{"formula": "the reaction CH2NH2* → CH2* + NH2* on Si-terminated tetragonal WSi2(112)", "xc": "rev-vdW-DF2", "remark": "not checked against measurements; the surface itself rearranges", "surface reaction energy ΔE, each adsorbate in its own cell [eV]": -0.81}
{"formula": "the gas-phase reaction CuI → Cu + I", "xc": "r²SCAN-D4//PBE0-D3(BJ)", "remark": "not checked against measurements", "reaction enthalpy Δ_rH at T = 298 K [kJ/mol]": 276.1}
{"formula": "the aqueous equilibrium [Sb(C4H4O6)(OH)(H2O)] ⇌ [Sb(C4H3O6)(OH)]⁻ + H2O + H⁺", "case": "ligand, in any protonation state: L-tartrate", "xc": "ωB97M-V/SMD//B3LYP-D4 with no outer waters and a literature proton hydration energy", "remark": "this method missed its lab check; the method's mean absolute error on like measurements is 4.1 log units", "acid dissociation constant (pKa) at 25 °C": 1.8, "Δ_rG⦵(25 °C) [kJ/mol]": 10.6}
{"formula": "α-Al2O3", "sg": "R-3c", "case": "Cd on Al's site, net spin 2 μB at charge +1 and 1 μB at charge 0", "xc": "HISS + one-dimensional multiphonon theory with HSE06 coupling", "remark": "such values missed their lab check badly, and real capture can be far faster", "hole capture cross section by direct multiphonon emission at 300 K for the defect in charge state 0 [cm²]": 6.1e-15}
{"formula": "CrB-type CaSi", "case": "c < a < b setting", "xc": "PBEsol + Boltzmann transport with electron-phonon scattering", "remark": "the same calculation in r2SCAN missed its lab check on Hall coefficients for a constant mean free path; so anisotropic that a polycrystal's value can lie far from the mean", "ordinary R_H (B ∥ a, B → 0, 295 K) [×10⁻¹⁰ m³/C]": -9.86, "ordinary R_H at 295 K (H ∥ b, low-field limit, negative if electron-like) [×10⁻¹⁰ m³/C]": 6.34, "ordinary weak-field Hall coefficient at 295 K with the field along the c axis (negative for electron-like carriers) [×10⁻¹⁰ m³/C]": 0.085, "direction-averaged ordinary low-field Hall coefficient R_H at 295 K (negative for electrons) [×10⁻¹⁰ m³/C]": -1.14, "phonon-limited μ_H at 295 K (from directional averages) [cm²/(V s)]": 3.7}
{"formula": "monolayer Ga2S3 in the α-In2Se3 structure", "case": "subjected to +2% biaxial strain, after structural optimization of a polar input geometry, tetracoordinate metal beneath hexacoordinate metal", "xc": "PBEsol with spin-orbit coupling", "remark": "not checked against measurements", "computed electronic band gap [eV]": 1.57}
{"formula": "2-atom Al cluster on H-passivated Si(111) with one H per surface Si atom", "case": "lowest-energy structure found, unreacted with the surface", "xc": "rev-vdW-DF2", "remark": "the same calculation in r2SCAN+rVV10 missed its lab check; rests on an intact structure that is metastable against reacting with the surface", "E_b = [n E_adatom/slab − E_cluster/slab − (n − 1) E_slab]/n [eV]": 0.42, "detachment energy of one atom to an isolated adatom [eV]": 0.83, "formation energy per metal atom (reference: bulk metal) [eV]": 2.06, "average binding energy per atom of the supported cluster, free-atom reference (positive = bound) [eV]": 1.29}
{"formula": "hafnon (HfSiO4)", "case": "Ru_Hf", "xc": "r²SCAN", "d_min(Ru–O), q = -4 [Å]": 2.10, "Δr(Ru) from the lattice site, q = -4 [Å]": 0.73}
{"formula": "reduced-density amorphous InGaZnO4 (ρ = 5.24 g cm⁻³)", "case": "O atom (bonded to 2 Ga and 1 Zn at 1.82 to 1.97 Å), non-defective cell, melt-quench realization 2", "xc": "HSE06 on r²SCAN geometries", "remark": "such values missed their lab check; a learned potential made the glass", "¹⁷O quadrupole coupling C_Q (eQV_zz/h) [MHz]": 4.47}
{"formula": "amorphous In-Ga-Zn oxide (In:Ga:Zn = 3:1:2)", "case": "In atom (bonded to 4 O at 1.99 to 2.05 Å), defect-free, quenched sample 5", "xc": "HSE06 on r²SCAN geometries", "remark": "such values missed their lab check, which had only other elements; a learned potential made the glass", "C_Q (e²qQ/h) of ¹¹⁵In [MHz]": 152}
{"formula": "the gas-phase reaction SiI2(CH3)2 → SiI2CH2 + CH4", "xc": "transition-state theory on CCSD(T)//PBE0-D3(BJ) with Lindemann falloff", "remark": "the same calculation in ωB97M-V missed its lab check on main-group rates", "base-10 logarithm of the reaction rate constant in s⁻¹ at 300 °C in N2 at 100 Pa": -21.9}
{"formula": "Ag substituting for one Ru atom at a depth of 4.2 Å in Ru(0001)", "xc": "rev-vdW-DF2", "remark": "this method missed its lab check on pure metals", "ΔE_sub (Ag from Ag(s), Ru to Ru(s)) [eV]": 1.68}
{"formula": "Si3N4(0001) (β phase, NH2: 6.0 nm⁻², NH: 6.0 nm⁻²)", "case": "surface N atom (bonded to 2 H and Si, and to Hf of the adsorbate; donating an H bond to N; level with the adsorbate-free surface's top heavy atom) beside intact adsorbed Hf(OMe)4, coverage 0.67 × 10¹⁴ cm⁻²", "xc": "r²SCAN ΔSCF on r²SCAN+rVV10 geometries", "remark": "its lab check passed, but had no case like this", "E_B(N 1s) (adsorbate-free surface E_vac = 0, calibrated to one experimental line) [eV]": 402.46, "E_B(N 1s) − E_B(substrate N 1s) [eV]": 2.04, "N 1s core-level shift excluding final-state screening, relative to the same line of the substrate [eV]": 1.32, "N 1s final-state shift vs. the substrate line [eV]": 0.72}
{"formula": "gas-phase reaction BBr2 → BBr + Br", "xc": "a collision-limit estimate on PBE0-D3(BJ)", "remark": "not checked against measurements", "log₁₀ of the upper-bound high-pressure-limit rate coefficient in s⁻¹ at 200 °C": -17.8, "log₁₀ of the upper-bound high-pressure-limit rate coefficient in s⁻¹ at 300 °C": -12.0, "log₁₀ of the upper-bound high-pressure-limit rate coefficient in s⁻¹ at 400 °C": -8.0}
{"formula": "gas-phase reaction WOF4(NHMe2) → WOF4 + HNMe2", "xc": "a collision-limit estimate on ωB97M-V//PBE0-D3(BJ)", "remark": "not checked against measurements", "log₁₀ of the upper-bound high-pressure-limit rate coefficient in s⁻¹ at 200 °C": 5.3, "log₁₀ of the upper-bound high-pressure-limit rate coefficient in s⁻¹ at 300 °C": 7.6, "log₁₀ of the upper-bound high-pressure-limit rate coefficient in s⁻¹ at 400 °C": 9.2}
{"formula": "amorphous 2:1:1 indium-gallium-zinc oxide", "case": "O atom (bonded to 2 Ga and 2 Zn; 2.71 Å from the defect) at an O vacancy holding one H (charge -1; as H on metal; the missing O was bonded to 1 In and 2 Ga; nearest metals Ga at 1.9 Å, In at 2.0 Å, Ga at 2.7 Å, Zn at 3.1 Å and Zn at 3.3 Å)", "xc": "r²SCAN", "remark": "such values missed their lab check; a learned potential made the glass; it may ionize in a larger cell; metals trap two of the electrons, and in HSE06 such forms are almost never as stable as charge +1", "¹⁷O quadrupole coupling C_Q (eQV_zz/h) [MHz]": -3.57, "η_Q": 0.59}
{"formula": "tetragonal-phase HfO2 with space group P42/nmc", "case": "-2% biaxial strain relative to the polar phase's (101) plane, lowest-energy orientation for this phase", "xc": "LDA", "remark": "not checked against measurements", "shortest axis of the pseudocubic unit cell [Å]": 4.878, "middle pseudocubic lattice parameter [Å]": 5.028, "pseudocubic long-axis length [Å]": 5.119}
{"formula": "non-crystalline AlN", "case": "one H2O molecule, energetically preferred site in one glass model, centered 2.11 Å from the nearest atom of the unperturbed network, closest approach H–N at 1.39 Å", "xc": "PBE0-D3(BJ) on r²SCAN+rVV10 geometries", "remark": "not checked against measurements; a learned potential made the glass; for the intact gas, which may also react with the glass", "solution energy (relative to the free gas, negative if bound) [eV]": 0.63}
{"formula": "gaseous SnCl(NEt2)", "case": "name: chloro(diethylamido)tin", "xc": "ωB97M-V//ωB97X-D3(BJ)", "remark": "not checked against measurements", "AEA [eV]": 0.90}
{"formula": "initially bare α-MoO3(010) slab carrying 0.8 adsorbed HF per nm²", "case": "reaction HF(g) → HF(surface, split or whole), cell area 1.29 nm²", "xc": "rev-vdW-DF2//r²SCAN+rVV10", "remark": "not checked against measurements; the slab may be too thin", "coverage-averaged reaction energy, 0 → this coverage [eV]": -0.19}
{"formula": "the aqueous equilibrium [Bi(H2O)8]³⁺ + C2O4²⁻ ⇌ [Bi(C2O4)(H2O)6]⁺ + 2 H2O", "case": "ligand, in any protonation state: oxalate", "xc": "PBE0-D3(BJ)/SMD//B3LYP-D4 with 12 explicit outer waters", "remark": "the same calculation in ωB97M-V/SMD missed its lab check; the method's mean absolute error on like measurements is 2.2 log units", "common logarithm of the equilibrium binding constant at 25 °C": 13.6}
{"formula": "indium zinc oxide (amorphous, 1 In per 1 Zn)", "case": "In atom (neighbours O at 2.15, 2.15, 2.20, 2.21, 2.28 and 2.32 Å; nearest metal Zn at 3.11 Å; 3.64 Å from the defect) at interstitial H (charge 0; as H on metal; nearest metals Zn at 1.7 Å, In at 2.1 Å, Zn at 2.4 Å, Zn at 2.9 Å and In at 3.0 Å)", "xc": "LAK on r²SCAN geometries", "remark": "a learned potential made the glass; the structure isn't a minimum in HSE06; the isotropic part lacks core polarization; this form is never the stable one in HSE06", "isotropic ¹¹⁵In HFCC [MHz]": -36.5, "smallest-magnitude eigenvalue of the In-115 hyperfine matrix [MHz]": -35.8, "intermediate-magnitude principal value of the ¹¹⁵In hyperfine tensor [MHz]": -36.3, "¹¹⁵In HFCC (largest-magnitude principal component) [MHz]": -37.3}
{"formula": "HF-induced Si-Si cleavage of the SiGe model cluster SiH2(OH)-Si(SiH3)(GeH3)2 in water", "case": "3 extra explicit H2O, [etchant] = 1 M, associative pathway", "xc": "ωB97M-V/C-PCM//B3LYP-D4", "remark": "this method missed its lab check; the change with temperature is unreliable", "base-10 logarithm of the per-bond Eyring rate in s⁻¹ at 80 °C and an etchant concentration of 1 mol L⁻¹": 1.2}
{"formula": "WO3", "sg": "P21/c", "case": "In_W", "xc": "DD-RSH-CAM", "remark": "this charge state isn't settled", "d_min(In–O), q = -3 [Å]": 2.05, "Δr(In) from the lattice site, q = -3 [Å]": 0.10}